First-principles data

Task: estimate the r²SCAN on HSE06 geometries result for an Oᵢ-Si_N pair in beta-Si₃N₄ (space group P6₃/m, #176) (charge 0, spin 1/2, on the N site with 3 Si at a mean 1.74 Å, about C1 symmetry, nucleus: Si with 4 N at 1.71 to 1.74 Å, 3.44 Å from the atom with the most spin) (remark: this charge is never the stable one).
Answer: spin density integrated over the atom's Voronoi cell 0.002 electrons

Task: estimate the DD-PBE0 on HSE06 geometries result for a Va_Si-N_C pair in 4H-SiC (space group P6₃mc, #186) (4H polytype, charge 0, spin 3/2, on the hexagonal site of C and the quasi-cubic site of Si, about Cs symmetry, nucleus: Si with 4 C at 1.85 to 1.89 Å, 1.85 Å from the atom with the most spin, mean of 4 alike) (remark: a state with opposed spins is lower; not HSE06's ground state).
Answer: spin density integrated over the atom's Voronoi cell 0.013 electrons

Q: What does DD-PBE0 on HSE06 geometries give for Al on Hf's site next to interstitial F in monoclinic HfO2 (space group P21/c) (charge -1, spin 1/2, about C1 symmetry, nucleus: Hf with 8 O at 2.04 to 2.33 Å, 2.22 Å from the atom with the most spin) (remark: this charge is never the stable one)?
A: The spin density integrated over the atom's Voronoi cell is -0.013 electrons.

Q: What does PBEsol on HSE06 geometries give for N on O's site next to a vacancy of O in HfSiO4 (space group I41/amd) (charge +2, spin 1/2, about Cs symmetry, nucleus: Si with 3 O at 1.63 Å and 1 N at 1.77 Å, 1.77 Å from the atom with the most spin)?
A: The spin density integrated over the atom's Voronoi cell is 0.013 electrons.

Q: What does r²SCAN on HSE06 geometries give for Ag on Si's site in diamond cubic Si (space group Fd-3m) (charge -1, spin 1, about C3v symmetry, nucleus: Si with 4 Si at 2.36 Å, 7.69 Å from the atom with the most spin, mean of 6 alike) (remark: the ground state is unsure)?
A: The spin density integrated over the atom's Voronoi cell is 0.015 electrons.

Task: estimate the PBEsol on HSE06 geometries result for a Va_Si-P_Ge pair in zinc blende SiGe (an ordered alloy, charge -1, spin 1, about C3v symmetry, nucleus: Si with 4 Ge at 2.40 Å, 6.17 Å from the atom with the most spin, mean of 3 alike) (remark: the ground state is unsure).
Answer: spin density integrated over the atom's Voronoi cell 0.012 electrons

Task: estimate the PBEsol on HSE06 geometries result for C on Al's site in wurtzite AlN (space group P63mc) (charge 0, spin 1/2, about Cs symmetry, nucleus: Al with 4 N at 1.87 to 2.00 Å, 3.08 Å from the atom with the most spin, mean of 2 alike).
Answer: spin density integrated over the atom's Voronoi cell 0.016 electrons

Q: What does HSE give for a Fᵢ-Fᵢ pair in InGaZnO₄ (space group P2/m, #10) (Ga and Zn ordered in rows, charge -1, spin 1/2, about Cs symmetry, nucleus: In with 6 O at 2.14 to 2.24 Å, 3.12 Å from the atom with the most spin) (remark: this charge is never the stable one)?
A: The spin density integrated over the atom's Voronoi cell is -0.003 electrons, the s-orbital spin population in the atom's PAW sphere is -0.001 electrons and the p-orbital spin population in the atom's PAW sphere is -0.002 electrons.